Within GGA-PBEsol, orthorhombic EuI2 (Pbca) is found to have a maximum local spin moment of 6.942 μB.

Within r²SCAN, the (110) surface plane of tetragonal ordered Hf0.25Zr0.75N (P4/mmm) (film 9.1 angstroms in thickness) is found to have a surface energy σ of 1.6 J m-2.

Within r2SCAN+D3(BJ), a 2D slab of tetragonal LaOAt (P4/nmm) (1-layer) is found to have an ionization energy of 6.2 eV.

monoclinic Pt4NiCu5 (C2/m) was studied in SevenNet-l3i5 (machine-learned potential), where its average volume per atom equals 13 Å3/atom.